Compound  Symmetry  Theory  Result
tetragonal ordered In0.2Ga0.8  I4/mmm  r2SCAN  mean Bader basin volume (In) 25.1 Å³; mean Bader basin volume (Ga) 19.2 Å³
monoclinic calcium aluminum niobium oxide CaAlNbO5  C2/c  r2SCAN  electron mass (at 9° from c) 0.61 m_e; electron mass (at 9° from the normal to the bc plane) 3.2 m_e; electron mass (along b) 5.3 m_e